Compound & Space group & Theory & Phonon-limited electrical resistivity at 300 K [μΩ cm] & Phonon-limited electron mean free path at 300 K [nm] \\
\hline
manganese nickel germanide Mn$_{3}$Ni$_{7}$Ge$_{2}$ & I4/mmm & phonons alone in PBEsol, with the spins held in order, at 300 K & 21.46 & 8.5 \\